[HSE06] ordered W₀.₂₅Mo₀.₇₅Se₂ (space group Pmm2, #25), neutral Se-site vacancy (site 3 of 4), calculated in a cell of 24 atoms: calculated largest energy gap near the Fermi level = 0.645 eV, calculated energy gap between occupied and unoccupied states = 0.645 eV
[r2SCANh] cubic strontium titanate: calculated largest energy gap near the Fermi level = 2.980 eV, calculated energy gap between occupied and unoccupied states = 2.980 eV [experimental value: band gap 3.2 eV (298 K)]
[PBE] NaLiNb₂O₆ (space group R3, #146), neutral Na-site vacancy, calculated in a cell of 40 atoms (remark: doubtful: the moment doesn't fit the electron count, so bands are partly filled on this k-mesh): calculated largest energy gap near the Fermi level = 3.078 eV, calculated energy gap between occupied and unoccupied states = 0.000 eV
[LDA] alpha-aluminum fluoride, neutral Al-site vacancy, calculated in a cell of 32 atoms: calculated largest energy gap near the Fermi level = 7.099 eV, calculated energy gap between occupied and unoccupied states = 0.168 eV [experimental value: undoped AlF3 (R-3c): band gap 11.0 eV (approximate value)]